{"formula": "AsCu2SSe2(010) slab", "sg": "Cmc21", "case": "11.0 Å slab", "xc": "DFT-LDA", "DOS near E_F (about ±0.2 eV) [states/eV per atom]": 0.593}